At the HSE06 level, Mo_Ru in rutile-type ruthenium dioxide (on 1 of 8 sublattice sites) shows a DOS near E_F (about ±0.4 eV) of 0.256 states/eV per atom. According to rVV10, a two-dimensional structure of ordered Sn₀.₆Ge₀.₄S₀.₄Se₁.₆ [Cm] (2-layer slab) has a computed lowest direct bandgap of 0.197 eV.